First-principles data

PBE gives orthorhombic As3 Ga1 Y2 (Cmcm) (pressure: 6 GPa) an average DOS within approximately ±0.4 eV of the Fermi level of 0.205 states/eV per atom.
PBE predicts that rhombohedral La1 Y1 (R-3m) has an E_f of 0.0 eV/atom.
r²SCAN0 predicts that trigonal Ge2 Sb1 Sc1 Te5 (P3m1) has a calculated direct band gap of 1.246 eV.
PBE predicts that HfZrGe2O8 (I-4) has an electron effective mass of 0.83 m₀.
PET-OMat-S (machine-learned potential) gives orthorhombic Co3 Fe2 Mn1 Ni2 (Pmmm) (remark: without LO-TO splitting) a highest-frequency Γ mode without LO–TO splitting of 285 cm-1.
PBEsol gives orthorhombic C1 Ge3 Si4 (Amm2) a longest Ge–X distance (X = first-shell neighbor) of 2.444 Å.
PBEsol gives an ultrathin sheet of Ge1 S1 Se1 (remark: doubtful) a vacuum work function of 5.9 eV.
PET-OMAD-S+D3(BJ) (machine-learned potential) gives Ga8Se7S (P3m1) an average volume per atom of 23 Å³/atom.
PBE gives rhombohedral ordered Cd0.2Zn0.8S0.8Se0.2 (R3m) a calculated band-gap energy of 0.7 eV.
r2SCAN predicts that LaYSc2O6 (P-3m1) (-0.5% biaxial strain in the (0001) plane) has an elastic strain energy of 0.657 meV atom⁻¹ and an average in-plane normal stress (+ tensile, − compressive) of -1.272 GPa.
PET-OMAD-S+D3(BJ) (machine-learned potential) predicts that B4N3P (Imm2) has an E_f of -0.6 eV/atom.
PBE gives monoclinic Cd2 S3 Te3 Zn4 (Cm) (remark: doubtful) a hole eff. mass (directional harmonic avg.) of 0.202 m₀.